Simulation summary

crystal, space group, functional, calculated band gap [eV]
dimorphite (As4S3), Pnma, HSE06, 2.8
SrCaTi₂O₆, Cmcm, r²SCAN, 2.5